Relaxed structures from a DFT study of Nb on Si's site at the C core of the Frank partial of vacancy type in SiC (P63mc)

They can include metastable forms and reference structures, such as a clean host or a free molecule. Learned potentials proposed many of the starting structures, and made any amorphous part.

The defect in the dipole's cell (C360NbSi359, net moment 1 μB), relaxed in r2SCAN:
720
Lattice="15.9459 -19.0004 0.0069 16.0182 19.0004 0.1043 0 0 12.3107" pbc="T T T"
Si 21.262 -10.872 0.046
C 15.935 -9.072 0.032
C 14.197 -6.489 0.048
C 21.251 -8.986 0.053
Si 19.472 -8.428 0.05
C 19.48 -6.541 0.072
Si 15.982 -5.928 0.067
Si 21.235 -5.861 0.075
C 16.031 -4.058 0.102
C 21.252 -3.996 0.094
C 10.715 -3.72 0.061
Si 17.794 -3.436 0.108
Si 12.551 -3.339 0.098
C 17.872 -1.563 0.148
Si 21.357 -0.913 0.15
C 8.998 2.893 0.118
Si 10.741 3.759 0.148
Si 21.247 3.989 0.146
Si 16.031 4.056 0.149
C 10.694 5.616 0.114
Si 7.119 5.771 0.067
C 21.275 5.849 0.106
C 16.01 5.93 0.121
Si 12.461 6.38 0.116
Si 17.77 6.57 0.114
C 7.126 7.672 0.064
C 12.47 8.258 0.096
C 17.768 8.462 0.091
Si 10.662 8.689 0.086
Si 15.991 9.078 0.09
C 10.664 10.569 0.065
C 12.691 -1.512 0.179
Si 10.979 -0.872 0.215
Si 16.132 -0.935 0.156
C 16.122 0.93 0.188
Si 14.385 1.55 0.199
Si 19.537 1.551 0.219
C 14.292 3.41 0.157
C 19.491 3.421 0.154
C 11.022 0.919 0.275
C 21.274 0.917 0.302
Si 9.194 1.039 0.327
Nb 6.513 0.359 1.13
C 25.257 0.461 1.347
C 8.003 -3.352 1.408
Si 4.451 -2.307 1.432
C 4.413 -0.397 1.385
Si 0.784 0.323 1.432
C 16.782 -16.751 1.477
C 18.617 -14.192 1.528
C 13.233 -14.038 1.503
Si 15.031 -13.488 1.517
C 15.042 -11.569 1.545
C 9.73 -11.102 1.519
Si 13.286 -10.824 1.538
C 7.945 -8.394 1.502
Si 11.515 -8.152 1.539
C 6.165 -5.686 1.481
Si 7.973 -5.248 1.464
C 2.621 -2.917 1.451
Si 24.227 -1.102 1.539
C 30.887 -0.306 1.541
Si 27.184 0.531 1.481
C 6.367 2.506 1.526
Si 2.665 2.882 1.482
Si 20.4 -13.493 1.559
C 20.399 -11.569 1.579
Si 18.605 -10.987 1.566
C 18.596 -9.089 1.583
C 13.267 -8.932 1.555
C 23.925 -8.738 1.602
Si 16.828 -8.453 1.578
Si 22.118 -8.298 1.598
C 16.844 -6.565 1.603
C 22.117 -6.431 1.611
C 11.522 -6.271 1.556
Si 18.609 -5.933 1.613
Si 13.34 -5.834 1.589
Si 23.866 -5.707 1.601
C 18.646 -4.061 1.641
C 13.399 -3.985 1.633
C 23.843 -3.887 1.598
Si 15.182 -3.418 1.646
Si 20.396 -3.402 1.641
Si 9.816 -3.029 1.599
Si 25.497 -2.974 1.593
C 29.108 -2.933 1.568
C 27.364 2.52 1.565
Si 29.187 3.026 1.579
Si 8.05 3.382 1.632
Si 23.876 3.799 1.577
C 8.045 5.268 1.621
C 23.932 5.644 1.589
Si 25.753 6.001 1.603
Si 9.784 6.119 1.645
Si 20.414 6.506 1.643
C 9.801 7.997 1.628
Si 7.983 8.386 1.608
C 15.123 8.423 1.634
C 20.416 8.387 1.622
Si 23.993 8.718 1.609
Si 13.33 8.944 1.631
Si 18.654 9.075 1.625
C 13.32 10.843 1.609
C 18.64 10.972 1.607
Si 11.512 11.302 1.603
Si 22.201 11.407 1.604
Si 16.856 11.631 1.605
C 11.496 13.217 1.59
C 16.838 13.55 1.585
Si 13.217 14.089 1.582
Si 18.634 14.167 1.58
Si 14.97 16.755 1.558
C 15.275 -1.553 1.693
C 20.49 -1.542 1.682
Si 13.546 -0.916 1.714
Si 18.73 -0.936 1.691
C 13.556 0.926 1.744
C 18.693 0.928 1.748
Si 16.956 1.562 1.726
C 11.678 3.324 1.699
C 16.894 3.438 1.692
C 22.091 3.359 1.689
Si 13.41 3.991 1.691
Si 18.64 4.055 1.688
C 13.372 5.843 1.66
C 18.64 5.93 1.657
Si 15.126 6.537 1.657
C 9.93 -1.188 1.768
Si 11.814 1.509 1.79
Si 22.166 1.514 1.88
C 8.711 -0.123 2.052
C 7.326 -0.687 2.668
Si 24.477 1.275 2.832
Si 7.183 -2.584 2.924
Si 3.546 0.295 2.927
C 14.039 -16.692 3.009
Si 15.873 -16.097 3.02
Si 12.382 -13.299 3.047
Si 8.848 -7.86 3.042
C 8.835 -5.964 3.023
Si 5.307 -4.963 3.013
C 5.34 -3.025 2.979
C 1.697 -0.324 2.97
C 28.056 -0.27 3.043
C 3.589 2.245 3.012
C 15.913 -14.171 3.053
Si 17.711 -13.551 3.07
C 17.717 -11.631 3.098
C 12.384 -11.386 3.072
Si 15.942 -10.967 3.09
Si 21.261 -10.871 3.128
Si 10.637 -10.573 3.061
C 15.935 -9.072 3.11
C 21.251 -8.986 3.133
C 10.602 -8.683 3.071
Si 14.178 -8.367 3.101
Si 19.472 -8.428 3.128
Si 24.799 -8.035 3.143
C 14.197 -6.489 3.126
C 19.481 -6.541 3.149
C 24.8 -6.165 3.14
Si 15.982 -5.928 3.144
Si 10.662 -5.579 3.093
Si 26.522 -5.265 3.136
C 10.709 -3.713 3.139
Si 22.991 -3.314 3.136
C 26.492 -3.336 3.129
Si 28.157 -2.332 3.102
C 23.154 -1.418 3.11
Si 29.957 0.355 3.077
Si 5.397 2.974 3.056
C 24.697 3.092 3.095
Si 26.543 3.324 3.113
C 5.37 4.92 3.104
C 26.601 5.245 3.137
Si 23.073 6.326 3.14
C 7.125 7.673 3.147
C 23.076 8.2 3.147
C 10.664 10.569 3.145
C 21.302 10.839 3.145
C 15.974 10.98 3.149
Si 14.175 11.553 3.144
Si 19.536 11.58 3.143
C 14.146 13.494 3.125
C 19.524 13.497 3.123
Si 15.927 14.186 3.12
C 15.899 16.115 3.1
Si 17.723 16.748 3.089
Si 21.236 -5.861 3.153
C 16.031 -4.058 3.178
C 21.253 -3.996 3.172
Si 17.794 -3.436 3.185
Si 12.547 -3.339 3.174
C 17.871 -1.563 3.224
Si 16.131 -0.935 3.232
Si 21.358 -0.912 3.227
C 8.985 2.878 3.191
C 14.292 3.41 3.234
C 19.491 3.421 3.231
Si 10.733 3.753 3.226
Si 21.247 3.989 3.223
Si 16.031 4.056 3.227
C 10.69 5.612 3.192
Si 7.116 5.771 3.151
C 21.275 5.849 3.184
C 16.009 5.93 3.199
Si 12.459 6.378 3.195
Si 17.77 6.57 3.192
C 12.469 8.256 3.174
C 17.768 8.462 3.169
Si 10.662 8.689 3.165
Si 21.32 8.951 3.157
Si 15.991 9.078 3.169
C 12.679 -1.512 3.251
Si 10.964 -0.876 3.292
C 11.022 0.913 3.349
C 16.12 0.931 3.263
Si 14.383 1.55 3.273
Si 19.538 1.551 3.296
C 21.274 0.917 3.38
Si 9.203 1.03 3.451
Si 6.303 0.239 4.311
C 4.47 -0.362 4.441
C 25.257 0.461 4.424
Si 7.972 -5.249 4.549
C 8.001 -3.354 4.499
C 2.624 -2.905 4.527
Si 4.453 -2.316 4.503
Si 0.778 0.324 4.512
C 16.78 -16.751 4.555
C 18.615 -14.194 4.607
C 13.232 -14.038 4.581
Si 15.031 -13.488 4.595
Si 20.398 -13.492 4.642
C 15.042 -11.569 4.623
C 9.73 -11.102 4.597
Si 18.604 -10.987 4.646
Si 13.286 -10.824 4.615
C 13.267 -8.932 4.632
C 7.945 -8.395 4.581
Si 11.515 -8.151 4.616
C 11.522 -6.269 4.632
C 6.164 -5.687 4.559
C 29.108 -2.933 4.647
Si 24.227 -1.102 4.617
C 30.885 -0.306 4.622
Si 27.184 0.531 4.559
C 6.339 2.303 4.568
C 27.364 2.52 4.643
Si 2.662 2.881 4.555
Si 14.969 16.754 4.636
C 20.397 -11.569 4.663
C 18.596 -9.089 4.661
C 23.925 -8.74 4.681
Si 16.829 -8.453 4.655
Si 22.118 -8.299 4.676
C 16.844 -6.565 4.68
C 22.118 -6.432 4.689
Si 18.61 -5.934 4.691
Si 13.341 -5.834 4.666
Si 23.866 -5.707 4.68
C 18.647 -4.061 4.718
C 13.399 -3.984 4.709
C 23.843 -3.887 4.676
Si 15.182 -3.418 4.722
Si 20.396 -3.402 4.719
Si 9.815 -3.021 4.682
Si 25.497 -2.974 4.671
Si 29.186 3.026 4.657
Si 8.035 3.316 4.709
Si 23.876 3.799 4.655
C 8.028 5.227 4.698
C 23.932 5.644 4.667
C 13.371 5.841 4.738
C 18.64 5.93 4.735
Si 25.753 6.001 4.68
Si 9.777 6.103 4.723
Si 15.125 6.536 4.734
Si 20.414 6.506 4.721
C 9.797 7.987 4.706
Si 7.982 8.383 4.687
C 15.123 8.422 4.712
C 20.416 8.387 4.7
Si 23.993 8.717 4.687
Si 13.33 8.943 4.709
Si 18.654 9.075 4.704
C 13.319 10.843 4.687
C 18.64 10.972 4.687
Si 11.511 11.302 4.681
Si 22.201 11.406 4.682
Si 16.857 11.632 4.683
C 11.496 13.217 4.669
C 16.84 13.554 4.663
Si 13.217 14.089 4.66
Si 18.637 14.17 4.657
C 15.273 -1.553 4.767
C 20.49 -1.542 4.759
Si 13.544 -0.917 4.788
Si 18.731 -0.936 4.767
C 13.559 0.926 4.819
C 18.694 0.928 4.824
Si 16.956 1.562 4.802
C 11.676 3.32 4.774
C 16.894 3.438 4.769
C 22.091 3.359 4.767
Si 13.408 3.99 4.768
Si 18.64 4.055 4.766
C 9.937 -1.183 4.863
Si 11.817 1.504 4.865
Si 22.166 1.514 4.958
C 8.754 -0.067 5.106
C 7.274 -0.558 5.667
Si 24.477 1.275 5.91
Si 7.179 -2.52 5.978
C 1.711 -0.325 6.042
Si 3.555 0.305 6.009
C 14.039 -16.692 6.087
Si 15.872 -16.097 6.098
C 15.912 -14.171 6.131
Si 17.71 -13.553 6.148
Si 12.381 -13.299 6.124
C 12.383 -11.386 6.15
Si 10.637 -10.573 6.139
C 10.602 -8.683 6.148
Si 8.849 -7.86 6.12
C 8.837 -5.964 6.101
Si 5.313 -4.955 6.089
C 5.345 -3.009 6.052
C 28.056 -0.27 6.121
C 3.583 2.239 6.089
Si 5.397 2.917 6.119
C 17.716 -11.633 6.176
Si 15.941 -10.968 6.168
Si 21.263 -10.876 6.206
C 15.936 -9.073 6.187
C 21.253 -8.989 6.211
Si 14.179 -8.367 6.178
Si 19.473 -8.43 6.206
Si 24.799 -8.036 6.221
C 14.198 -6.489 6.202
C 19.481 -6.542 6.227
C 24.8 -6.165 6.218
Si 15.983 -5.929 6.221
Si 21.236 -5.862 6.231
Si 10.664 -5.579 6.17
Si 26.522 -5.265 6.214
C 21.252 -3.996 6.249
C 10.712 -3.713 6.215
Si 22.99 -3.314 6.214
C 26.492 -3.336 6.207
Si 28.157 -2.332 6.181
C 23.154 -1.418 6.188
Si 29.957 0.355 6.156
C 24.697 3.092 6.173
Si 26.543 3.324 6.191
C 5.38 4.881 6.166
C 26.601 5.245 6.215
Si 7.116 5.753 6.226
Si 23.073 6.326 6.217
C 7.126 7.66 6.223
C 23.075 8.199 6.224
C 17.768 8.462 6.247
Si 10.66 8.685 6.242
Si 21.32 8.952 6.235
Si 15.991 9.078 6.247
C 10.664 10.566 6.222
C 21.303 10.841 6.224
C 15.974 10.981 6.226
Si 14.175 11.553 6.222
Si 19.538 11.583 6.221
C 14.147 13.494 6.203
C 19.528 13.503 6.201
Si 15.929 14.188 6.199
C 15.902 16.117 6.178
Si 17.726 16.749 6.168
C 16.032 -4.059 6.255
Si 17.795 -3.436 6.262
Si 12.551 -3.339 6.251
C 17.873 -1.563 6.3
C 12.69 -1.513 6.33
Si 16.133 -0.935 6.307
Si 21.357 -0.913 6.305
C 16.123 0.93 6.339
Si 14.387 1.55 6.349
C 8.986 2.867 6.273
C 14.292 3.409 6.311
C 19.491 3.421 6.309
Si 10.732 3.748 6.303
Si 21.247 3.988 6.301
Si 16.031 4.056 6.304
C 10.688 5.606 6.269
C 21.274 5.849 6.262
C 16.009 5.929 6.277
Si 12.458 6.376 6.272
Si 17.77 6.57 6.27
C 12.468 8.255 6.252
Si 10.978 -0.873 6.372
C 11.04 0.916 6.431
Si 19.537 1.551 6.374
C 21.273 0.916 6.457
Si 9.221 1.025 6.535
Si 6.345 0.233 7.373
C 4.489 -0.358 7.511
C 25.256 0.461 7.502
C 16.782 -16.752 7.633
C 6.168 -5.68 7.635
Si 7.974 -5.233 7.618
C 8.003 -3.325 7.56
C 2.629 -2.903 7.606
Si 4.458 -2.309 7.581
Si 0.787 0.324 7.59
Si 27.183 0.531 7.637
C 6.347 2.289 7.648
Si 2.663 2.878 7.637
C 18.617 -14.198 7.684
C 13.232 -14.038 7.659
Si 15.03 -13.488 7.673
Si 20.405 -13.514 7.713
C 15.041 -11.569 7.701
C 20.401 -11.583 7.735
C 9.73 -11.102 7.674
Si 18.607 -10.993 7.722
Si 13.286 -10.824 7.693
C 18.598 -9.093 7.738
C 13.267 -8.932 7.71
Si 16.83 -8.455 7.733
C 7.944 -8.395 7.657
Si 11.516 -8.153 7.693
C 11.525 -6.272 7.707
Si 13.343 -5.835 7.742
Si 25.497 -2.974 7.749
C 29.109 -2.932 7.724
Si 24.227 -1.102 7.695
C 30.89 -0.306 7.698
C 27.364 2.52 7.72
Si 29.186 3.026 7.735
Si 23.876 3.799 7.733
C 23.932 5.644 7.745
C 11.496 13.216 7.746
C 16.842 13.555 7.741
Si 13.218 14.089 7.738
Si 18.64 14.172 7.735
Si 14.972 16.755 7.714
C 23.925 -8.743 7.758
Si 22.119 -8.299 7.753
C 16.845 -6.566 7.758
C 22.118 -6.432 7.766
Si 18.61 -5.934 7.768
Si 23.866 -5.707 7.757
C 18.646 -4.061 7.796
C 13.403 -3.986 7.784
C 23.843 -3.887 7.754
Si 15.186 -3.418 7.798
Si 20.396 -3.402 7.796
Si 9.822 -3.019 7.757
C 15.283 -1.554 7.843
C 20.489 -1.542 7.837
Si 18.73 -0.936 7.845
Si 8.036 3.31 7.788
C 16.894 3.438 7.846
C 22.091 3.358 7.844
Si 13.41 3.99 7.845
Si 18.64 4.054 7.843
C 8.028 5.221 7.776
C 13.372 5.841 7.815
C 18.64 5.93 7.812
Si 25.753 6.001 7.758
Si 9.777 6.1 7.801
Si 15.125 6.537 7.812
Si 20.414 6.506 7.799
C 9.797 7.984 7.783
Si 7.982 8.379 7.763
C 15.123 8.423 7.79
C 20.416 8.388 7.778
Si 23.993 8.717 7.765
Si 13.329 8.943 7.786
Si 18.655 9.076 7.781
C 13.32 10.842 7.764
C 18.641 10.974 7.764
Si 11.512 11.301 7.758
Si 22.203 11.409 7.759
Si 16.858 11.633 7.761
C 9.957 -1.186 7.941
Si 13.558 -0.917 7.863
C 13.57 0.925 7.897
C 18.693 0.928 7.902
Si 11.833 1.507 7.942
Si 16.955 1.562 7.88
C 11.679 3.321 7.852
Si 22.165 1.514 8.035
C 8.766 -0.082 8.177
C 7.295 -0.57 8.732
Si 24.476 1.275 8.988
C 5.352 -3.007 9.129
Si 7.189 -2.522 9.057
C 1.719 -0.325 9.119
Si 3.568 0.302 9.089
C 14.04 -16.691 9.164
Si 15.873 -16.097 9.177
C 15.912 -14.171 9.208
Si 17.711 -13.554 9.225
Si 12.381 -13.299 9.202
C 12.384 -11.386 9.227
Si 15.941 -10.968 9.245
Si 10.637 -10.573 9.216
C 10.603 -8.683 9.225
Si 8.85 -7.86 9.194
C 8.84 -5.964 9.17
Si 10.667 -5.582 9.244
Si 5.317 -4.953 9.167
C 28.056 -0.27 9.198
Si 29.957 0.356 9.233
C 3.588 2.236 9.17
Si 5.404 2.905 9.202
C 5.383 4.874 9.246
Si 17.73 16.75 9.248
C 17.716 -11.634 9.253
Si 21.263 -10.876 9.279
C 15.936 -9.073 9.265
C 21.253 -8.989 9.286
Si 14.179 -8.367 9.256
Si 19.473 -8.43 9.283
Si 24.799 -8.036 9.297
C 14.198 -6.489 9.281
C 19.481 -6.542 9.304
C 24.801 -6.165 9.295
Si 15.983 -5.929 9.299
Si 21.236 -5.861 9.308
Si 26.522 -5.265 9.291
C 16.032 -4.058 9.334
C 21.252 -3.996 9.327
C 10.721 -3.72 9.286
Si 17.795 -3.436 9.341
Si 12.558 -3.342 9.326
Si 22.99 -3.314 9.292
C 26.492 -3.336 9.285
Si 28.157 -2.332 9.258
C 23.154 -1.418 9.266
C 24.697 3.092 9.25
Si 26.543 3.324 9.269
C 26.601 5.245 9.293
C 10.689 5.606 9.347
Si 7.117 5.753 9.302
C 21.274 5.849 9.339
Si 23.073 6.326 9.295
Si 12.458 6.377 9.35
Si 17.77 6.57 9.348
C 7.126 7.66 9.299
C 23.075 8.2 9.302
C 12.468 8.255 9.329
C 17.768 8.462 9.324
Si 10.66 8.685 9.319
Si 21.321 8.953 9.312
Si 15.992 9.078 9.324
C 10.664 10.566 9.299
C 21.304 10.843 9.3
C 15.975 10.981 9.303
Si 14.175 11.554 9.299
Si 19.539 11.585 9.299
C 14.148 13.495 9.28
C 19.531 13.505 9.278
Si 15.93 14.188 9.277
C 15.904 16.118 9.256
C 17.873 -1.563 9.38
C 12.711 -1.517 9.402
Si 11.008 -0.876 9.439
Si 16.133 -0.935 9.388
Si 21.357 -0.913 9.383
C 16.123 0.93 9.42
Si 14.387 1.549 9.431
C 8.989 2.863 9.352
C 14.293 3.409 9.389
C 19.491 3.421 9.387
Si 10.735 3.748 9.381
Si 21.247 3.988 9.379
Si 16.031 4.056 9.382
C 16.01 5.929 9.354
C 11.055 0.915 9.502
C 21.273 0.916 9.535
Si 19.537 1.551 9.452
Si 9.241 1.021 9.596
Si 6.362 0.203 10.462
C 8.021 -3.353 10.628
C 4.502 -0.367 10.593
C 25.257 0.461 10.58
C 16.783 -16.751 10.71
C 13.232 -14.038 10.737
C 7.946 -8.394 10.734
C 6.17 -5.681 10.712
Si 7.981 -5.246 10.691
C 2.631 -2.903 10.684
Si 4.464 -2.313 10.661
Si 0.785 0.324 10.666
Si 27.184 0.531 10.714
Si 2.666 2.879 10.717
C 18.617 -14.195 10.76
Si 15.031 -13.488 10.75
Si 20.399 -13.497 10.783
C 15.042 -11.569 10.778
C 20.398 -11.572 10.807
C 9.73 -11.102 10.752
Si 18.605 -10.988 10.797
Si 13.286 -10.824 10.771
C 18.597 -9.09 10.816
C 13.267 -8.932 10.788
C 23.925 -8.74 10.834
Si 16.829 -8.454 10.811
Si 22.118 -8.299 10.83
Si 11.516 -8.152 10.771
C 16.844 -6.565 10.836
C 22.118 -6.432 10.844
C 11.523 -6.271 10.786
Si 18.609 -5.934 10.846
Si 13.341 -5.834 10.822
Si 23.866 -5.707 10.834
C 23.843 -3.887 10.831
Si 9.838 -3.032 10.826
Si 25.497 -2.974 10.826
C 29.109 -2.933 10.801
Si 24.227 -1.102 10.772
C 30.888 -0.305 10.773
C 6.359 2.292 10.752
C 27.364 2.52 10.798
Si 29.187 3.026 10.812
Si 23.876 3.799 10.811
C 23.932 5.644 10.822
Si 25.753 6.001 10.836
Si 7.982 8.383 10.838
Si 23.993 8.718 10.842
C 13.32 10.843 10.841
C 18.642 10.974 10.841
Si 11.512 11.302 10.835
Si 22.203 11.409 10.837
Si 16.859 11.633 10.838
C 11.496 13.217 10.823
C 16.842 13.555 10.819
Si 13.218 14.09 10.815
Si 18.641 14.173 10.814
Si 14.971 16.755 10.791
C 18.646 -4.061 10.874
C 13.401 -3.985 10.866
Si 15.184 -3.418 10.878
Si 20.396 -3.402 10.874
C 15.279 -1.554 10.926
C 20.489 -1.542 10.915
Si 13.552 -0.918 10.948
Si 18.73 -0.936 10.924
Si 8.042 3.321 10.868
C 11.68 3.322 10.931
C 16.894 3.438 10.925
C 22.091 3.359 10.922
Si 13.411 3.991 10.923
Si 18.64 4.055 10.921
C 8.029 5.229 10.853
C 13.372 5.842 10.893
C 18.64 5.93 10.89
Si 9.779 6.105 10.878
Si 15.126 6.537 10.889
Si 20.414 6.506 10.876
C 9.797 7.987 10.861
C 15.123 8.423 10.867
C 20.416 8.388 10.855
Si 13.33 8.944 10.863
Si 18.655 9.076 10.859
C 10.005 -1.203 10.992
C 13.564 0.925 10.981
C 18.693 0.928 10.981
Si 11.825 1.508 11.024
Si 16.956 1.562 10.959
Si 22.165 1.514 11.113
C 8.821 -0.138 11.209
C 7.426 -0.66 11.722
Si 7.204 -2.552 12.118
Si 24.477 1.275 12.066
C 14.04 -16.691 12.242
Si 5.316 -4.952 12.245
C 5.356 -3.007 12.208
C 1.707 -0.323 12.19
Si 3.572 0.294 12.18
C 3.594 2.245 12.249
Si 15.874 -16.097 12.254
C 15.913 -14.171 12.285
Si 17.712 -13.552 12.302
Si 12.382 -13.299 12.28
C 17.717 -11.632 12.33
C 12.384 -11.386 12.305
Si 15.942 -10.968 12.323
Si 10.637 -10.573 12.294
C 10.602 -8.683 12.304
Si 14.178 -8.367 12.334
Si 8.849 -7.86 12.274
C 8.838 -5.966 12.252
Si 10.665 -5.583 12.326
Si 28.158 -2.332 12.335
C 23.154 -1.418 12.344
C 28.057 -0.27 12.275
Si 29.958 0.356 12.31
Si 5.399 2.973 12.279
C 24.697 3.092 12.328
Si 26.543 3.324 12.346
C 5.372 4.918 12.313
C 15.902 16.117 12.333
Si 17.728 16.75 12.326
Si 24.799 -8.035 12.375
C 24.8 -6.165 12.372
Si 26.522 -5.265 12.368
Si 22.99 -3.314 12.369
C 26.492 -3.336 12.362
C 26.601 5.245 12.371
Si 23.073 6.327 12.373
C 23.076 8.2 12.379
Si 21.32 8.952 12.39
C 21.304 10.841 12.377
C 15.974 10.98 12.38
Si 14.175 11.554 12.376
Si 19.539 11.584 12.376
C 14.147 13.494 12.357
C 19.53 13.503 12.356
Si 15.928 14.188 12.354
